First-principles data

We ran DFT-PBEsol on Mg2Zr2Hg (I4/mmm) (remark: without LO-TO splitting) and found that its maximum zone-center phonon frequency (no LO-TO splitting) is 257 cm-1.